DFT results

| Formula | Symmetry | Functional | Remark | Transverse speed of sound in a polycrystal [km/s] | Elastic Debye temperature [K] |
|---|---|---|---|---|---|
| In$_{2}$Al$_{2}$GaP$_{3}$S$_{3}$ | Pmm2, no. 25 | DFT-r2SCAN | - | 2.765 | 321.5 |
| Hf$_{2}$Ta$_{4}$Si$_{3}$Ge | Amm2, no. 38 | DFT-r2SCAN | - | 3.189 | 413.9 |
| CsRb3Sr4Sb4 | I4mm | DFT-r2SCAN | - | 1.399 | 129.3 |
| strontium magnesium diphosphate | C2, no. 5 | DFT-PBEsol | - | 3.624 | 523.0 |
| Cd$_{4}$HgS$_{2}$Te$_{2}$Se | Cm, no. 8 | PET-OMAD-S (machine-learned potential) | - | 1.544 | 168.5 |
| Hg$_{2}$Mg$_{2}$Zn$_{2}$SSe$_{5}$ | Cm, no. 8 | PET-OMAD-S (machine-learned potential) | - | 1.749 | 200.2 |
| Y2Pt2Ga2Sn | P1 | PET-MAD-S 1.6 (machine-learned potential) | - | 2.161 | 264.6 |
| Zr$_{6}$C$_{3}$N | C2, no. 5 | DFT-r2SCAN | - | 4.226 | 558.7 |
| Ti$_{3}$GaO$_{6}$ | R3, no. 146 | MACE-MPA-0 (machine-learned potential) | - | 3.588 | 547.5 |
| Mg8Pt4Pd2ZnIn | P2/m | PET-MAD-S 1.6 (machine-learned potential) | - | 1.777 | 235.0 |
| Fe2Co7Si3 | Immm | SevenNet-0 (machine-learned potential) | - | 2.542 | 384.6 |
| ordered Ta$_{0.5}$Nb$_{1.5}$Au | Imma, no. 74 | PET-MAD-S 1.6 (machine-learned potential) | - | 1.752 | 225.2 |
| LiAl2Pt3Pd6 | C2/m | DFT-r2SCAN | - | 2.185 | 300.2 |
| ScMo$_{2}$Al$_{3}$In | Fmm2, no. 42 | DFT-r2SCAN | - | 3.770 | 481.3 |
| ZrTi2V6Mn3 | Immm | MACE-MPA-0 (machine-learned potential) | - | 2.641 | 369.5 |
| Sc$_{4}$Sb$_{3}$AsO$_{12}$ | R3m, no. 160 | DFT-PBEsol | - | 2.671 | 365.8 |
| YMnSiN | P4/nmm, no. 129 | DFT-PBEsol | - | 3.530 | 492.0 |
| HfSc2Ru2Ga | I4/mmm | DFT-r2SCAN | - | 2.881 | 370.2 |
| NbVMoSi | Ama2 | DFT-HSE06 | - | 3.958 | 538.6 |
| U$_{4}$Ir$_{4}$GaSn | P4/m, no. 83 | MACE-MPA-0 (machine-learned potential) | - | 1.534 | 188.4 |
| ScMnSi | P4/nmm, no. 129 | DFT-PBEsol | - | 3.653 | 486.2 |
| ordered ZrTe$_{0.5}$Se$_{0.5}$ | Pmc2$_{1}$, no. 26 | DFT-PBEsol | - | 2.578 | 306.0 |
| Cd$_{2}$Ir$_{2}$Al$_{3}$Sn | Cm, no. 8 | PET-MAD-S 1.6 (machine-learned potential) | - | 1.990 | 253.2 |
| HfZrTi2Ni4Si4 | Cm | SevenNet-l3i5 (machine-learned potential) | doubtful: it relaxed to a cell whose proportions differ from the given one's by over 8% | 2.487 | 342.6 |
| Ba$_{2}$SrFe$_{2}$SnO$_{9}$ | P$\bar{3}$m1, no. 164 | DFT-r2SCAN | - | 3.825 | 544.2 |
| Y$_{2}$Ag$_{2}$MgGa$_{2}$ | C2/m, no. 12 | DFT-r2SCAN | - | 2.241 | 269.6 |
| Co3Al2Si | P4/mmm | DFT-PBEsol | - | 4.041 | 603.0 |
| PtPdNi$_{2}$SiGe$_{3}$ | Pm, no. 6 | MACE-MPA-0 (machine-learned potential) | - | 2.375 | 323.2 |
| Nb4BC | Fdd2 | MACE-MPA-0 (machine-learned potential) | - | 2.970 | 410.2 |
| SrCoSeO$_{6}$ | P312, no. 149 | DFT-PBEsol | - | 3.290 | 475.1 |
| FeRh3Al2 | P4/mmm | DFT-PBEsol | - | 3.383 | 477.5 |
| Au$_{6}$In$_{2}$Bi$_{3}$Sb | Pm, no. 6 | PET-OMat-S (machine-learned potential) | - | 1.097 | 126.5 |